Calculated properties

LiLa(CN2)2 (space group P21/m, monoclinic) by r2SCAN meta-GGA => density 3.75 g/cm³, energy above competing phases 19 meV/atom, cohesive energy 5.84 eV/atom
CaBi2Te4 (space group R-3m, rhombohedral) by r2SCAN+rVV10 => density 6.59 g/cm³, cohesive energy 3.19 eV/atom
MnTcCl5 (space group C2/m, monoclinic) by r2SCAN+U+rVV10 => formation energy -1.2 eV per atom
Rb2CoO3 (space group Cmcm, orthorhombic) by GGA-PBE => density 3.73 g/cm³, cohesive energy 3.91 eV/atom
CaLaIn4 (space group P63/mmc) by r2SCAN meta-GGA => volume 28 Å³ per atom
Be2GaPTe2 (space group Imm2, orthorhombic), spin-restricted by r2SCAN meta-GGA => calculated least direct gap 2.31 eV
CuMnCrO4 (space group P2/m, monoclinic) by r2SCAN+U => net magnetic moment 0.9 μB per atom
CsGaTe2 (space group C2/c, monoclinic) by HSE06 hybrid DFT => calculated least direct gap 2.28 eV
TiBe5 (space group P6/mmm, hexagonal) by the RPA on formation and cohesion (on PBE's orbitals) => cohesive energy by the RPA 3.60 eV per atom, formation energy by the RPA -0.21 eV per atom
YCrGeO5 (space group C2/c) by r2SCAN+U => volume 12 Å³ per atom
TlBaBr3 (space group Pnma, orthorhombic) by r2SCAN+rVV10 => formation energy -1.9 eV per atom
PbAl2GeO6 (space group R-3, rhombohedral) by r2SCAN+rVV10 => volume 12 Å³ per atom
Cs3K2NaSb2 (space group Pmc21, orthorhombic) by GGA-PBE => volume 48 Å³ per atom
Tc2N (space group P63/mmc, hexagonal) by GGA-PBEsol => density 10.60 g/cm³, states at Fermi level 0.47 per eV per atom
CdPt3O6 (space group Cmmm, orthorhombic) by HSE06 hybrid DFT => volume 12 Å³ per atom
BaMgTi2O6 (space group P-31m, trigonal) by r2SCAN meta-GGA => calculated least direct gap 3.76 eV
Cs4SrS3 (space group Cmc21, orthorhombic) by HSE06, on r2SCAN's cells => slope of the HSE06 band gap with pressure 140 meV per GPa, HSE06 gap's slope with the logarithm of the volume -2.10 eV
ErReSi (space group Cmcm, orthorhombic) by r2SCAN meta-GGA => volume 18 Å³ per atom
BaMgS2 (space group R-3m, rhombohedral) by HSE06 hybrid DFT => calculated band gap 2.9 eV
Ag2GaBS4 (space group I-4) by r2SCAN meta-GGA => density 4.69 g/cm³, energy above competing phases 13 meV/atom
CaEu2(PO4)2 (space group R-3m, rhombohedral) by r2SCAN meta-GGA => volume 12 Å³ per atom
K10Pd5Cl24 (space group P4/mmm, tetragonal) by HSEsol => net magnetic moment 0.0 μB per atom
Fe5F12 (space group Cmmm, orthorhombic) by r2SCAN+U (remark: the magnetic order is undecided) => largest atomic moment 4.03 μB, magnetisation 0.32 T, lead of parallel spins over the best other order -36 meV per magnetic atom
ReF4 (rhenium(IV) fluoride) (space group Fdd2, orthorhombic) by r2SCAN meta-GGA => formation energy -2.2 eV per atom
Pd3Pb2S2 (space group C222, orthorhombic) by r2SCAN meta-GGA => density 9.05 g/cm³, cohesive energy 3.87 eV/atom, states at Fermi level 0.286 per eV per atom [experiment: Pd3Pb2S2 (laflammeite, monoclinic): density = 9.41 g/cm³ (natural mineral, calculated from X-ray cell)]
Y2ReOs3 (space group P63/mmc, hexagonal), spin-restricted by GGA-PBE => density 14.17 g/cm³, cohesive energy 7.19 eV/atom, states at Fermi level 1.09 per eV per atom
Li2SiO3 (space group Aem2) by r2SCAN meta-GGA => formation energy -2.7 eV per atom [experiment: Li2SiO3 (Cmc21): formation enthalpy = -1649.5 kJ/mol (single crystal, 298.15 K)]
CaGdZr3N5 (space group R3m) by r2SCAN meta-GGA => volume 13 Å³ per atom
CsBa3GeCl3 (space group Pm-3m, cubic) by r2SCAN meta-GGA => density 4.05 g/cm³, energy above competing phases 19 meV/atom, cohesive energy 3.71 eV/atom, states at Fermi level 0.06 per eV per atom
CsAgCl2 (space group Pa-3) by r2SCAN meta-GGA => net magnetic moment 0.0 μB per atom
IrSb3 (iridium triantimonide) (space group Im-3, cubic) by r2SCAN meta-GGA => density 9.13 g/cm³, energy above competing phases -77 meV/atom, cohesive energy 4.09 eV/atom [experiment: density = 9.35 g/cm³ (skutterudite, 298 K, X-ray density)]
ThIr3Si2 (space group P6/mmm) by r2SCAN meta-GGA => volume 17 Å³ per atom